Calculated properties

At the r²SCAN level, AgSn in P6/mmm (remark: doubtful) shows a density of states within about 0.2 eV of the Fermi energy of 0.404 states/eV per atom.

According to r²SCAN, NaLi2CrO4 in I-42m (at 7.5 GPa) has a density of states within about 0.2 eV of the Fermi energy of 0.315 states/eV per atom, a spin polarization near the Fermi level of 100 % and a highest spin moment of any atom of 1.000 Bohr magnetons.

At the HSE06 level, ScRh5Sb (scandium rhodium antimonide) in P4/mmm (with the lattice vectors of ScPd5Sb) shows a density of states within about 0.2 eV of the Fermi energy of 0.630 states/eV per atom.

At the r²SCAN level, the Mn-Co-Ni compound Mn5CoNi in R3m shows a density of states within about 0.2 eV of the Fermi energy of 1.344 states/eV per atom.